Computed values

formula	system	theory	remark	shortest bond length Al-O [Å]	longest bond length Al-O [Å]
amorphous Al2O3 with 7.2 OH per nm²	surface Al atom (bonded to 4 O; 3.0 Å below the adsorbate-free surface's top heavy atom) beside reacted ZrCp(NMe2)3 (turned into C11H24N3Zr (with H from the slab, on O)), coverage 0.45 per nm²	r2SCAN+rVV10	one small patch, and a learned potential made the glass; the surface is metastable, as it has a lower form; other products may be lower	1.75	1.80